{"formula": "HfZrO4", "sg": "Pc", "case": "Au on Hf's site, net spin 1 μB at charge -4 and 0 μB at charge -5, in a metastable form at charge -4", "xc": "r²SCAN + one-dimensional multiphonon theory with HSE06 coupling", "remark": "one charge is never the lowest (negative U); it has rearranged away from the named sites; an unsure charge correction; the host also self-traps holes; other routes probably dominate; such values missed their lab check badly, and real capture can be far faster", "direct non-radiative multiphonon capture cross-section for holes at room temperature, defect initially in charge state -5 [cm²]": 1.1e-24}
{"formula": "monoclinic HfO2", "sg": "P21/c", "case": "La on Hf's site next to Zr on Hf's site, net spin 2 μB at charge +1 and 1 μB at charge 0", "xc": "DD-r²SCAN + one-dimensional multiphonon theory with HSE06 coupling", "remark": "the host also self-traps holes; from an extrapolated curve; near or past the s-wave limit, so it only shows fast capture; such values missed their lab check badly, and real capture can be far faster", "direct non-radiative multiphonon capture cross-section for holes at room temperature, defect initially in charge state 0 [cm²]": 5.3e-14}
{"formula": "4H-SiC", "sg": "P63mc", "case": "B on C's site next to a vacancy of Si, on the hexagonal site of Si and the quasi-cubic site of C, net spin 2 μB at charge -1 and 1 μB at charge -2", "xc": "HISS + one-dimensional multiphonon theory with HSE06 coupling", "remark": "the same atoms are lower as another defect; from an extrapolated curve; such values missed their lab check badly, and real capture can be far faster", "σ_n(T = 300 K) for direct multiphonon capture of an electron at a defect of charge -1 [cm²]": 1.2e-18}
{"formula": "bixbyite yttria", "case": "O interstitial (Oᵢ), spin-polarized, total moment 1 μB at charge state +1 and 0 μB at charge state 0", "xc": "HISS + one-dimensional multiphonon theory with HSE06 coupling", "remark": "the host also self-traps holes; from an extrapolated curve; such values missed their lab check badly, and real capture can be far faster", "direct non-radiative multiphonon capture cross-section for holes at room temperature, defect initially in charge state 0 [cm²]": 4e-15}
{"formula": "diamond cubic Si", "sg": "Fd-3m", "case": "interstitial Ru, net spin 1 μB at charge +1 and 2 μB at charge 0", "xc": "DD-r²SCAN + one-dimensional multiphonon theory with HSE06 coupling", "remark": "from an extrapolated curve; other routes probably dominate; such values missed their lab check badly, and real capture can be far faster", "direct non-radiative multiphonon capture cross-section for holes at room temperature, defect initially in charge state 0 [cm²]": 8.8e-18}
{"formula": "zirconium orthosilicate (ZrSiO₄)", "sg": "#141", "case": "N incorporated on the O sublattice (N_O), overall spin moment 2 μB when the defect charge is +3, 1 μB when it is +2, metastable arrangement when it is +2", "xc": "HISS + one-dimensional multiphonon theory with HSE06 coupling", "remark": "one charge is never the lowest (negative U); the same atoms are lower as another defect; the repulsion is overstated; such values missed their lab check badly, and real capture can be far faster", "direct non-radiative multiphonon capture cross-section for holes at room temperature, defect initially in charge state +2 [cm²]": 1.7e-21}
{"formula": "anatase (titania)", "case": "N incorporated on the O sublattice (N_O), overall spin moment 1 μB when the defect charge is +2, 0 μB when it is +1, metastable arrangement when it is +2", "xc": "HISS + one-dimensional multiphonon theory with HSE06 coupling", "remark": "one charge is never the lowest (negative U); other routes probably dominate; such values missed their lab check badly, and real capture can be far faster", "σ_n(T = 300 K) for direct multiphonon capture of an electron at a defect of charge +2 [cm²]": 1e-16}
{"formula": "β-Ga2O3", "sg": "C2/m", "case": "F on O's site next to a vacancy of Ga, on the Ga site with 4 O neighbours at a mean 1.84 Å and the O site with 3 Ga neighbours at a mean 1.91 Å, net spin 1 μB at charge -1 and 0 μB at charge -2, in a metastable form at charge -2", "xc": "HISS + one-dimensional multiphonon theory with HSE06 coupling", "remark": "such values missed their lab check badly, and real capture can be far faster", "σ_n(T = 300 K) for direct multiphonon capture of an electron at a defect of charge -1 [cm²]": 1.3e-19}
{"formula": "aluminum nitride (AlN)", "case": "H–Ti complex (Hᵢ–Ti_Al), overall spin moment 0 μB when the defect charge is +2, 1 μB when it is +1, metastable arrangement when it is +2", "xc": "HSE06 + one-dimensional multiphonon theory", "remark": "one charge is never the lowest (negative U); the pair isn't bound at some charges; from an extrapolated curve; other routes probably dominate; depends on where the coupling is taken; such values missed their lab check badly, and real capture can be far faster", "σ_n(T = 300 K) for direct multiphonon capture of an electron at a defect of charge +2 [cm²]": 4.5e-22, "σ_n(T = 150 K) for direct multiphonon capture of an electron at a defect of charge +2 [cm²]": 3.7e-22, "σ_n(T = 450 K) for direct multiphonon capture of an electron at a defect of charge +2 [cm²]": 1.4e-21, "electron capture coefficient C_n at room temperature by direct multiphonon capture, initial charge state +2 [cm³/s]": 9.6e-15, "apparent activation energy for thermally activated electron capture, from σ_n(T) near 300 K, capture at charge +2 [eV]": 0.04}
{"formula": "rutile stannic oxide", "sg": "#136", "case": "Co incorporated on the Sn sublattice (Co_Sn), overall spin moment 1 μB when the defect charge is 0, 2 μB when it is -1, metastable arrangement when it is -1", "xc": "DD-r²SCAN + one-dimensional multiphonon theory with HSE06 coupling", "remark": "a lower electronic state was found; from an extrapolated curve; such values missed their lab check badly, and real capture can be far faster", "σ_n(T = 300 K) for direct multiphonon capture of an electron at a defect of charge 0 [cm²]": 8.9e-19}
{"formula": "gallium(III) phosphide (GaP)", "case": "Ag incorporated on the Ga sublattice (Ag_Ga), spin-polarized, total moment 1 μB at charge state -1 and 0 μB at charge state -2", "xc": "HISS + one-dimensional multiphonon theory with HSE06 coupling", "remark": "from an extrapolated curve; other routes probably dominate; such values missed their lab check badly, and real capture can be far faster", "direct non-radiative multiphonon capture cross-section for holes at room temperature, defect initially in charge state -2 [cm²]": 2.9e-24}
{"formula": "alpha-Al2O3", "sg": "R-3c", "case": "C on O's site next to a vacancy of O, net spin 1 μB at charge +3 and 0 μB at charge +2", "xc": "HISS + one-dimensional multiphonon theory with HSE06 coupling", "remark": "it has rearranged away from the named sites; one charge is never the lowest (negative U); the repulsion is overstated; such values missed their lab check badly, and real capture can be far faster", "direct non-radiative multiphonon capture cross-section for holes at room temperature, defect initially in charge state +2 [cm²]": 1.3e-23}
{"formula": "gallium(III) nitride (GaN)", "case": "Zn–Be complex (Zn_Ga–Be_Ga), spin-polarized, total moment 1 μB at charge state +1 and 0 μB at charge state 0", "xc": "DD-r²SCAN + one-dimensional multiphonon theory with HSE06 coupling", "remark": "one charge is never the lowest (negative U); other routes probably dominate; such values missed their lab check badly, and real capture can be far faster", "σ_n(T = 300 K) for direct multiphonon capture of an electron at a defect of charge +1 [cm²]": 8.1e-21}
{"formula": "cubic indium(III) oxide", "case": "vacancy–F complex (V_In–F_O), at the In site with 6 O neighbors (average distance 2.19 Å), spin moment 2 μB in the +2 charge state and 1 μB in the +1 charge state", "xc": "r²SCAN + one-dimensional multiphonon theory with HSE06 coupling", "remark": "the same atoms are lower as another defect; one charge would lose its carrier to a band; the host also self-traps holes; the repulsion is overstated; such values missed their lab check badly, and real capture can be far faster", "direct non-radiative multiphonon capture cross-section for holes at room temperature, defect initially in charge state +1 [cm²]": 8.9e-24}
{"formula": "IGZO (InGaZnO₄)", "sg": "#10", "case": "O–Ga complex (Oᵢ–Ga_Zn), cation-ordered structure, total magnetic moment 1 μB for q = 0 and 0 μB for q = -1", "xc": "HISS + one-dimensional multiphonon theory with HSE06 coupling", "remark": "one charge is never the lowest (negative U); depends on where the coupling is taken; such values missed their lab check badly, and real capture can be far faster", "σ_n(T = 300 K) for direct multiphonon capture of an electron at a defect of charge 0 [cm²]": 8.9e-17}
{"formula": "cubic diamond (carbon)", "case": "substitutional W (W_C), spin-polarized, total moment 2 μB at charge state 0 and 1 μB at charge state -1", "xc": "r²SCAN + one-dimensional multiphonon theory with HSE06 coupling", "remark": "from an extrapolated curve; other routes probably dominate; such values missed their lab check badly, and real capture can be far faster", "σ_n(T = 300 K) for direct multiphonon capture of an electron at a defect of charge 0 [cm²]": 1.4e-22}
{"formula": "antiferrodistortive STO", "case": "Ni incorporated on the Ti sublattice (Ni_Ti), spin-polarized, total moment 0 μB at charge state 0 and 1 μB at charge state -1", "xc": "r²SCAN + one-dimensional multiphonon theory with HSE06 coupling", "remark": "one charge is never the lowest (negative U); depends on the cell's size; may include a distortion of the host itself; other routes probably dominate; such values missed their lab check badly, and real capture can be far faster", "direct non-radiative multiphonon capture cross-section for holes at room temperature, defect initially in charge state -1 [cm²]": 7.6e-16}
{"formula": "baddeleyite (zirconium dioxide)", "case": "Ta incorporated on the Zr sublattice (Ta_Zr), spin-polarized, total moment 0 μB at charge state +1 and 1 μB at charge state 0", "xc": "DD-r²SCAN + one-dimensional multiphonon theory with HSE06 coupling", "remark": "from an extrapolated curve; near or past the s-wave limit, so it only shows fast capture; such values missed their lab check badly, and real capture can be far faster", "σ_n(T = 300 K) for direct multiphonon capture of an electron at a defect of charge +1 [cm²]": 3.6e-13}
{"formula": "rutile GeO2", "sg": "P42/mnm", "case": "Mo on Ge's site, net spin 1 μB at charge +1 and 2 μB at charge 0", "xc": "HSE06 + one-dimensional multiphonon theory", "remark": "other routes probably dominate; such values missed their lab check badly, and real capture can be far faster", "σ_n(T = 300 K) for direct multiphonon capture of an electron at a defect of charge +1 [cm²]": 5.8e-23, "σ_n(T = 150 K) for direct multiphonon capture of an electron at a defect of charge +1 [cm²]": 1.1e-22, "σ_n(T = 450 K) for direct multiphonon capture of an electron at a defect of charge +1 [cm²]": 4.4e-23, "electron capture coefficient C_n at room temperature by direct multiphonon capture, initial charge state +1 [cm³/s]": 1.3e-15, "apparent activation energy for thermally activated electron capture, from σ_n(T) near 300 K, capture at charge +1 [eV]": -0.02}
{"formula": "zinc(II) oxide (ZnO)", "case": "vacancy–N complex (V_Zn–N_O), overall spin moment 0 μB when the defect charge is +3, 1 μB when it is +2, metastable arrangement when it is +2", "xc": "HISS + one-dimensional multiphonon theory with HSE06 coupling", "remark": "it has rearranged away from the named sites; the same atoms are lower as another defect; one charge is never the lowest (negative U); from an extrapolated curve; such values missed their lab check badly, and real capture can be far faster", "σ_n(T = 300 K) for direct multiphonon capture of an electron at a defect of charge +3 [cm²]": 2.3e-14}
{"formula": "indium(III) phosphide (InP)", "case": "Ge incorporated on the P sublattice (Ge_P), spin-polarized, total moment 1 μB at charge state 0 and 0 μB at charge state -1", "xc": "HSE06 + one-dimensional multiphonon theory", "remark": "from an extrapolated curve; near or past the s-wave limit, so it only shows fast capture; such values missed their lab check badly, and real capture can be far faster", "direct non-radiative multiphonon capture cross-section for holes at room temperature, defect initially in charge state -1 [cm²]": 2.9e-13, "direct non-radiative multiphonon capture cross-section for holes at 150 K, defect initially in charge state -1 [cm²]": 3.2e-13, "direct non-radiative multiphonon capture cross-section for holes at 450 K, defect initially in charge state -1 [cm²]": 2.6e-13, "hole capture coefficient C_p at room temperature by direct multiphonon capture, initial charge state -1 [cm³/s]": 4.1e-06, "local Arrhenius activation energy of the cross-section for capturing a hole at charge -1, near 300 K [eV]": -0.01}
{"formula": "α-quartz silicon dioxide", "sg": "#154", "case": "vacancy–C complex (V_O–C_O), spin-polarized, total moment 1 μB at charge state +1 and 2 μB at charge state 0", "xc": "HISS + one-dimensional multiphonon theory with HSE06 coupling", "remark": "the spin is unsure; a lower electronic state was found; the carrier changes its orbital on the way; from an extrapolated curve; such values missed their lab check badly, and real capture can be far faster", "direct non-radiative multiphonon capture cross-section for holes at room temperature, defect initially in charge state 0 [cm²]": 2.2e-22}